Simulation summary

DFT (r2SCAN) predicts that CuSi2P3 (space group Imm2) (pressure: 6 GPa) has an a of 3.622 angstrom, a unit-cell parameter b of 10.85 angstrom, a cell parameter along the c axis of 5.169 angstrom, a crystallographic density D_x of 3.478 g/cm³, a mean NN distance of 2.198 angstrom and a min. Cu–1NN distance of 2.216 angstrom. DFT (r2SCAN) gives BeCu2SnTe4 (space group I-42m) an a of 5.985 angstrom, a cell parameter along the c axis of 12.07 angstrom, a crystallographic density D_x of 5.878 g/cm³, a mean NN distance of 2.542 angstrom and a mean interatomic distance between copper and its 4 nearest neighbouring atoms of 2.565 angstrom.